DFT results

Formula  System  Functional  Remark  Core-level Hf 4f7/2 binding-energy shift (relative to the substrate's own line) [eV]
hydroxylated monoclinic HfO2(-111), with 2.3 terminal OH and 2.3 bridging OH per nm²  surface Hf atom (bonded to 6 O, and to O of the adsorbate; 1.6 Å below the adsorbate-free surface's top heavy atom) beside the adsorbed product of the step O-H* + VOCl3 → O-VOCl2* + HCl, coverage 0.76 per nm²  HSE06 ΔSCF on r²SCAN+rVV10 geometries  its lab check passed, but had no case like this; the product may have lower forms; less sure for a transition metal in a compound  0.13